* Au3CuSn4 [P2/m], (010) in-plane biaxial strain of -1.6%: PET-MAD-S 1.6 (machine-learned potential) energy difference ΔE with respect to the unstrained lattice 4.062 meV atom⁻¹, average of the two in-plane principal stresses (tension taken as positive) -1.903 GPa
* MoSTe [R3m], +1% axial strain in the [1-100] direction: PET-OMat-S+D3(BJ) (machine-learned potential) energy difference ΔE with respect to the unstrained lattice 0.914 meV atom⁻¹, σ_uniaxial (tensile > 0) 1.720 GPa
* ScInN2 [R-3m], +2% biaxial strain in the (0001) plane, other dimensions held: DFT (PBE) energy difference ΔE with respect to the unstrained lattice 12.73 meV atom⁻¹, average of the two in-plane principal stresses (tension taken as positive) 8.309 GPa
* delta′-dititanium nitride [I41/amd], (001) biaxial strain, ε∥ = +3%, ε⊥ = 0: PET-OMAD-S (machine-learned potential) energy difference ΔE with respect to the unstrained lattice 30.53 meV atom⁻¹, average of the two in-plane principal stresses (tension taken as positive) 12.18 GPa
* Mg2Zn3O5 [Imm2], -0.75% biaxial strain in the (001) plane: rigid-ion Morse (force field) energy difference ΔE with respect to the unstrained lattice 0.304 meV atom⁻¹, average of the two in-plane principal stresses (tension taken as positive) -0.565 GPa
* Cs4HfSnCl12 [R-3m], (10-10) in-plane biaxial strain of +1.5%: DFT (LDA) energy difference ΔE with respect to the unstrained lattice 1.493 meV atom⁻¹, average of the two in-plane principal stresses (tension taken as positive) 0.541 GPa
* Co2NiAg [P3m1], -0.5% axial strain in the [0001] direction: EAM (force field) energy difference ΔE with respect to the unstrained lattice 0.178 meV atom⁻¹, σ_uniaxial (tensile > 0) -0.904 GPa
* BaSrRu2O6 [Imm2], +2.25% shear strain between [001] and [100]: PET-OMat-S (machine-learned potential) energy difference ΔE with respect to the unstrained lattice 0.659 meV atom⁻¹, shear stress 1.125 GPa
* HfPdSe4 [P2/m], (100) in-plane biaxial strain of +1.5%: rev-vdW-DF2 energy difference ΔE with respect to the unstrained lattice 2.918 meV atom⁻¹, average of the two in-plane principal stresses (tension taken as positive) 1.413 GPa
* CaNi2O4 [I41/a], (001) in-plane biaxial strain of +1.2%: MACE-MPA-0 (machine-learned potential) energy difference ΔE with respect to the unstrained lattice 1.193 meV atom⁻¹, average of the two in-plane principal stresses (tension taken as positive) 1.363 GPa
* FeCoNi [P3m1], +1.5% axial strain in the [0001] direction: MEAM (force field) energy difference ΔE with respect to the unstrained lattice 1.969 meV atom⁻¹, σ_uniaxial (tensile > 0) 3.752 GPa
* ordered WSe0.5Te1.5 [P3m1], (0001) in-plane biaxial strain of -1.6%: PBE+D3(BJ) energy difference ΔE with respect to the unstrained lattice 6.901 meV atom⁻¹, average of the two in-plane principal stresses (tension taken as positive) -3.035 GPa
* Sc2InGaO6 [P-3m1], (0001) in-plane biaxial strain of +2%: SevenNet-0 (machine-learned potential) energy difference ΔE with respect to the unstrained lattice 11.25 meV atom⁻¹, average of the two in-plane principal stresses (tension taken as positive) 6.880 GPa
* Cd2ZnTe3 [I-4m2], (001) in-plane biaxial strain of -3%: PW91 energy difference ΔE with respect to the unstrained lattice 8.524 meV atom⁻¹, average of the two in-plane principal stresses (tension taken as positive) -1.383 GPa
* ordered CdS0.5Se0.5 [P4/mmm], -0.8% axial strain in the [001] direction: PBEsol+SOC energy difference ΔE with respect to the unstrained lattice 0.473 meV atom⁻¹, σ_uniaxial (tensile > 0) -0.895 GPa
* Na2Ge2Se5 [Cmcm], -1.6% axial strain in the [010] direction: MACE-MPA-0 (machine-learned potential) energy difference ΔE with respect to the unstrained lattice 0.272 meV atom⁻¹, σ_uniaxial (tensile > 0) -0.196 GPa
* WZ aluminum arsenide, (10-10) in-plane biaxial strain of -1%: DFT (PBEsol) energy difference ΔE with respect to the unstrained lattice 2.115 meV atom⁻¹, average of the two in-plane principal stresses (tension taken as positive) -1.467 GPa
* Ga6P2AsSb3 [Pm], (001) in-plane biaxial strain of -2.4%: DFT (PBEsol) energy difference ΔE with respect to the unstrained lattice 13.16 meV atom⁻¹, average of the two in-plane principal stresses (tension taken as positive) -3.631 GPa
* ordered W0.25Mo0.75 [P4/mmm], (001) biaxial strain, ε∥ = +1.5%, ε⊥ = 0: MACE-MPA-0 (machine-learned potential) energy difference ΔE with respect to the unstrained lattice 15.80 meV atom⁻¹, average of the two in-plane principal stresses (tension taken as positive) 10.25 GPa
* ordered PbS0.5Se0.5 [P4/mmm], +3% [001] uniaxial strain, lateral dimensions fixed: TPSS energy difference ΔE with respect to the unstrained lattice 9.233 meV atom⁻¹, σ_uniaxial (tensile > 0) 3.282 GPa
* V7WCN5 [Amm2], [100]–[010] shear strain: +1.8%: SevenNet-0 (machine-learned potential) energy difference ΔE with respect to the unstrained lattice 1.163 meV atom⁻¹, shear stress 2.084 GPa
* CoPtNi [P3m1], +0.75% uniaxial strain along [11-20]: EAM (force field) energy difference ΔE with respect to the unstrained lattice 0.330 meV atom⁻¹, σ_uniaxial (tensile > 0) 1.145 GPa
* TaNbO5 [C2/m], -3.6% axial strain in the [010] direction: SevenNet-l3i5+D3(BJ) (machine-learned potential) energy difference ΔE with respect to the unstrained lattice 17.65 meV atom⁻¹, σ_uniaxial (tensile > 0) -8.527 GPa
* Sb2AsPO10 [C2], -1.5% axial strain in the [001] direction: PET-OMAD-S (machine-learned potential) energy difference ΔE with respect to the unstrained lattice 1.998 meV atom⁻¹, σ_uniaxial (tensile > 0) -3.272 GPa